First-principles data

Compound	Space group	Functional	Net magnetic moment [μB per atom]
NiCrF5	#15	TPSS	0.71